TlK2InCl4 in #10
functional: DFT-PBEsol
remark: doubtful
hole eff. mass (directional harmonic avg.): 2.654 m₀

HgGa4As4Se in #160
functional: SCAN+rVV10
hole eff. mass (directional harmonic avg.): 0.070 m₀

Sr2Au2AsPO8 in Amm2
functional: DFT-PBEsol
hole eff. mass (directional harmonic avg.): 1.133 m₀

Mg3BeS2Se2 in #160
functional: DFT-PBEsol
hole eff. mass (directional harmonic avg.): 0.580 m₀
GH: 15.54 GPa
Young's modulus (Voigt–Reuss–Hill average): 42.72 GPa
elastic constant C11: 76.52 GPa
elastic constant C12: 44.45 GPa

OsSi4Sb4 in #1
functional: DFT-PBEsol
hole eff. mass (directional harmonic avg.): 0.865 m₀
GH: 56.71 GPa
Young's modulus (Voigt–Reuss–Hill average): 140.7 GPa
ν (Hill average): 0.240
polycrystalline longitudinal sound velocity: 5.076 km/s

ordered Ni2Sn0.5Si0.5O4 in #216
functional: r²SCAN+rVV10
hole eff. mass (directional harmonic avg.): 1.755 m₀
largest local magnetic moment (spin contribution): 1.668 Bohr magnetons
enthalpy of mixing ΔH_mix from the Fd-3m end members Ni2SiO4 and Ni2SnO4: 22.08 meV atom⁻¹

MnAlSi in #107
functional: LDA (VWN)
remark: doubtful
hole eff. mass (directional harmonic avg.): 1.067 m₀

PbCdZn6Se8 in #111
functional: DFT-PBEsol
remark: doubtful: the gap is so narrow that the bands may be inverted
hole eff. mass (directional harmonic avg.): 0.680 m₀

AlB2N2P in #119
functional: DFT-PBEsol
hole eff. mass (directional harmonic avg.): 0.369 m₀
GH: 166.2 GPa
Young's modulus (Voigt–Reuss–Hill average): 397.3 GPa
elastic constant C11: 472.7 GPa
elastic constant C12: 33.53 GPa

ordered K0.5Li0.5MgAs in #99
functional: rMGGAC
hole eff. mass (directional harmonic avg.): 0.776 m₀

Ba5Au2O8 in I4/mmm
functional: AM05
hole eff. mass (directional harmonic avg.): 1.695 m₀

NaOsF6 in #166
functional: PBEsol+SOC
remark: doubtful
hole eff. mass (directional harmonic avg.): 8.257 m₀

RbTlSe in #160
functional: DFT-r2SCAN
hole eff. mass (directional harmonic avg.): 0.939 m₀

Zn3SSeTe in #44
functional: MVS
hole eff. mass (directional harmonic avg.): 0.373 m₀

CaCd2Al2Se6 in P1
functional: MS1
hole eff. mass (directional harmonic avg.): 1.244 m₀

Ba2La2O2S3 in #12
functional: DFT-PBEsol
remark: doubtful: it relaxed to a cell whose proportions differ from the given one's by over 8%
hole eff. mass (directional harmonic avg.): 1.997 m₀
GH: 22.07 GPa
Young's modulus (Voigt–Reuss–Hill average): 56.52 GPa
ν (Hill average): 0.281
polycrystalline longitudinal sound velocity: 3.806 km/s